Q: What does PBEsol give for YIn5N6 (space group P-3m1)?
A: The Hill-averaged shear modulus GH is 98.65 GPa, the isotropic Young's modulus in the Voigt–Reuss–Hill (VRH) scheme is 249.2 GPa, the elastic constant C11 is 326.4 GPa, the elastic constant C12 is 109.3 GPa and the elastic constant C13 is 94.85 GPa.

Task: estimate the r2SCAN result for Ga2Al2SnO8 (space group C2/m) (+1% equibiaxial strain in (100)).
Answer: lattice parameter a 11.88 Å, b lattice parameter 3.085 Å, c-axis lattice parameter 9.561 Å, calculated density 5.005 g/cc, average nearest-neighbour interatomic distance 1.847 Å and shortest center-to-vertex distance in the Ga coordination polyhedron 1.935 Å

Q: What does PBE+D3(BJ) give for WSeS (space group P-6m2) (-2.25% uniaxial deformation along [11-20])?
A: The harmonic average of the effective mass of holes over crystal directions is 0.865 mₑ, the energy difference ΔE with respect to the unstrained lattice is 6.958 meV/atom and the uniaxial stress (+ tensile, − compressive) is -5.376 GPa.

Task: estimate the PBE+D4+SOC result for CdZnS2 (space group P-4m2).
Answer: calculated E_gap 1.46 eV

Task: estimate the PBE result for AuGaGeTe4 (space group C2).
Answer: lattice parameter a 8.658 Å, b lattice parameter 11.89 Å, c-axis lattice parameter 6.121 Å, calculated density 6.330 g/cc and average nearest-neighbour interatomic distance 2.677 Å

Q: What does PBEsol give for InGaN2 (space group P3m1) (remark: doubtful: the gap is so narrow that the bands may be inverted)?
A: The harmonic average of the effective mass of holes over crystal directions is 0.131 mₑ.

Task: estimate the PBE result for Hf2NbO6 (space group P-3m1) (remark: doubtful: it includes the strain energy of another functional's geometry).
Answer: formation enthalpy -3.03 eV/atom

Q: What does PBE+U give for SrAgMnF6 (space group C2/c)?
A: The total magnetic moment per atom is 0.44 Bohr magnetons per atom.